Formula; Space group; Case; lab value; Functional; Result
CuZn2As2O8; P-1; (010)-plane biaxial strain: +0.75%; unstrained CuZn2As2O8 (stranskiite, P-1): density 5.1 g/cm³ (single crystal, from X-ray cell); GGA-PBEsol; "unit cell dimension a 5.137 Å; b-axis length 5.294 Å; c 6.788 Å; crystal density 4.944 g/cc; average nearest-neighbor distance 1.767 Å; shortest Cu nearest-neighbour distance 1.905 Å"
ordered Sn0.5Si1.5GeC; Pmm2; (001)-plane biaxial strain: +0.8%; -; GGA-PBEsol; "mean density of states in a window of roughly ±0.2 eV centred on E_F 0.293 states/eV per atom; mean biaxial stress (tension positive) 1.035 GPa"
Co3PtNi3; R3m; -2% uniaxial strain along [0001]; -; PET-OMat-S (machine-learned potential); "strain energy per atom 4.763 meV/atom; σ (uniaxial, tension positive) -6.560 GPa"
Mg5LaY4; P4/mmm; -; -; PET-OMAD-S (machine-learned potential); atomic volume 27.2 Å3/atom